We ran DD-PBE0 on HSE06 geometries on Tc on Hf's site in monoclinic HfO2 (P21/c) (charge +2, spin 1/2, about C1 symmetry, nucleus: Tc with 7 O at 1.82 to 2.27 Å, part of the defect and with the most spin) and found that its atomic spin population (Voronoi partitioning) is 0.805 electrons.
We ran rev-vdW-DF2//r²SCAN+rVV10 on the reaction H2 → H* + H* (dissociative adsorption) on bare α-quartz SiO2(0001), closed by siloxane bridges (1.44 nm² cell) (remark: r2SCAN+rVV10 missed its lab check on barriers; another bond may react more easily; may be largely strain) and found that its energy barrier relative to the adsorbed reactants is 3.18 eV, its ETS relative to the separated reactants is 3.13 eV and its backward energy barrier is 0.75 eV.
When calcium replacing aluminum paired with gallium replacing aluminum in wurtzite AlN (charge 0, spin 1/2, about C1 symmetry, nucleus: N with 3 Al at 1.88 to 1.90 Å and 1 Ga at 1.91 Å, 2.85 Å from the atom with the most spin) is calculated with PBEsol on HSE06 geometries, the ¹⁴N isotropic hyperfine coupling constant is 1.79 MHz, the nitrogen-14 anisotropic hyperfine parameter (A∥ − a)/2 is 4.06 MHz, the e²Qq/h (¹⁴N) is 1.37 MHz and the atomic spin population (Voronoi partitioning) is 0.076 electrons.
We ran r2SCAN meta-GGA on Co diffusion along the Σ27 (115)[1-10] symmetric tilt grain boundary in fcc Cu (remark: this method missed its lab check) and found that its energy of substitutional Co above the most favourable Co configuration there is 0.00 eV, its excess energy of the Co_Cu–V_Cu defect complex over the most favorable Co state there is 0.88 eV and its relative stability of the Co interstitial/interstitialcy (energy above the lowest-energy Co state there) is 1.45 eV.
When an O atom (of a hydroxyl; neighbours In at 2.18 Å (which has 6 O), In at 2.19 Å (6 O); H at 0.970 Å; 0.97 Å from the defect) at interstitial H (charge +1; as a hydroxyl; nearest metals In at 2.7 Å, In at 2.8 Å, Zn at 2.9 Å, Zn at 2.9 Å and Ga at 3.1 Å) in non-crystalline In–Ga–Zn oxide with [In]:[Ga]:[Zn] = 1:1:2 is calculated with HSE06 on r²SCAN geometries (remark: such values missed their lab check; a learned potential made the glass), the ¹⁷O quadrupole coupling constant (C_Q) is -6.63 MHz and the EFG asymmetry parameter η is 0.75.
When the gas-phase oxidative addition Cu(hfac) + CH3OH → CuH(CH3O)(hfac) (hfac: hexafluoroacetylacetonate) is calculated with ωB97X-D3(BJ), the q_Hirshfeld(Cu) in the first reactant is 0.47 e, the R_O–H (reacting bond in reactant 2) is 0.96 Å, the BO_Mayer(O–H) of the reacting bond in reactant 2 is 0.98 and the Hirshfeld (stockholder) charge of oxygen in the second reactant is -0.26 e.
When the reactant complex of the gas-phase oxidative addition Rh(EtCp)(CO) + CH3OH → RhH(CH3O)(EtCp)(CO) (spin singlet) is calculated with ωB97X-D3(BJ), the S_rel (298 K, 1 bar, separated reactants as zero) is -164.1 J/(mol K) and the net charge of the first reactant fragment from Hirshfeld population analysis is -0.17 e.
When C on Si's site next to C on Si's site in beta-Si3N4 (P63/m) (net spin 0 μB at charge 0 and 1 μB at charge -1, in a metastable form at charge -1) is calculated with HISS + one-dimensional multiphonon theory with HSE06 coupling (remark: one charge is never the lowest (negative U); the pair isn't bound at some charges; such values missed their lab check badly, and real capture can be far faster), the direct non-radiative multiphonon capture cross-section for electrons at 300 K, defect initially in charge state 0 is 6.5e-21 cm².
When the band of the bend of OH bonded to two Zn (mixed with the bend of OH bonded to Ga; the higher in wavenumber of 2 such; one mode per cell) at the reacting site before the step O-SiH3* + H2O → O-SiH2(OH)* + H2 (earlier: SiH3(NiPr2) binds at O-H and loses NiPr2 as HNiPr2) on OH-terminated amorphous InGaZnO4 (6.9 OH nm⁻²) (cell area 1.2 nm²) is calculated with GGA-PBEsol (remark: not checked against measurements; one small patch, and a learned potential made the glass; rough, from few k-points), the sum of the two in-plane components of the infrared intensity per cell is 400 km/mol.
We ran HISS on an O-vacancy–N complex near the interface of non-crystalline Al2O3 on ZnO(11-20) (0.5 angstroms inside the ZnO from interface 1) (remark: one site in one model; includes a wider rearrangement of the stack; the same calculation in HSE06 missed its lab check) and found that its trap energy ET − EV for the +3/-1 transition, with respect to the ZnO valence band is 1.69 eV.
When a free-standing 0.39 nm thick (111) film of TaC (Fm-3m) (3 atomic layers, both faces Ta-terminated, 300 K, current along [1-21]) is calculated with RPBE on rescaled r²SCAN geometries (remark: not checked against measurements), the ballistic conductance per unit width at E − EF = -0.2 eV is 6.44 G₀/nm, the ballistic conductance per unit width at E − EF = -0.1 eV is 5.14 G₀/nm, the ballistic conductance per unit width at E − EF = +0.1 eV is 4.08 G₀/nm and the ballistic conductance per unit width at E − EF = +0.2 eV is 4.42 G₀/nm.
When the ligand transfer F* + SOCl2 → Cl* + SOFCl, which hands Cl to a top Al atom (originally bonded to 6 F) on α-AlF3(01-12) at its sixfold site (1.92 nm² cell) is calculated with r²SCAN+rVV10, the new chlorine–aluminum bond length in the product is 2.14 Å.
We ran r²SCAN on r²SCAN+rVV10 geometries on a C atom (in C2H5O; bonded to 3 H and C) of the adsorbed product of the step OH* + EtOH → OEt* + H2O on hydroxylated rutile SnO2(110) (OH_t 4.7 nm⁻², OH_br 4.7 nm⁻²) (surface coverage 0.78 nm⁻²) (remark: the product may have lower forms) and found that its initial-state Bader charge of C (no core hole) is 0.01 e, its Bader charge of C with the core hole (hole charge included) is -1.11 e and its change in adsorbate Bader electron population from the ground state to the core-hole state (overestimates electron transfer) is 0.12.
We ran TASK on r²SCAN geometries on AlAs (F-43m) with Ge on 6.25% of the Al sites (1.4×10²¹ cm⁻³) (periodic array of neutral dopants, at the undoped r2SCAN lattice, no spin-orbit coupling) (remark: not checked against measurements) and found that its total spin moment per impurity is 0.97 Bohr magnetons, its spin magnetic moment at the Ge site is 0.21 Bohr magnetons and its contribution of Ge's neighbours to the magnetic moment is 0.26 Bohr magnetons.
When Ru(CH2C(CH)CH2)(CO)3* → Ru(CO)3* + CH2C(CH)CH2* on the Al/Ru-terminated RuAl(110) surface is calculated with RPBE//rev-vdW-DF2 (remark: this method puts whole depositions too far uphill; a ligand is bound by another atom than usual), the reaction energy E_rxn, non-interacting separate adsorbates is 0.21 eV.
When yttrium replacing aluminum in GaAl3P4 (P-43m, no. 215) (alloy with an ordered atomic arrangement) is calculated with r²SCAN with HSE06 band edges, the stable dopant charge state q (the only one) is 0.00 e.